Computed values

r²SCAN+rVV10 on rev-vdW-DF2 geometries run on bare (111)-oriented rhodium surface, ordered monolayer of the phosphonic acid C18H39O3P (R-PO(OH)2 → RPO3* + H2, R = octadecyl), 4.6 molecules per square nanometre, with 2 in the computational cell (remark: not checked against measurements) finished: grafting energy per molecule from the vapour onto the ungrafted surface (favourable when negative) = -2.50 eV, Φ_bare = 5.25 eV
BEEF-vdW on rev-vdW-DF2 geometries run on bare ZnO(101̄0) in the wurtzite structure, ordered monolayer of the carboxylic acid C7H5F9O2 (R-COOH → RCOO* + H*, R = 1H,1H,2H,2H-perfluorohexyl, H* on a surface anion), 2.98 molecules per square nanometre, with 1 in the computational cell (remark: not checked against measurements) finished: grafting energy per molecule from the vapour onto the ungrafted surface (favourable when negative) = -2.74 eV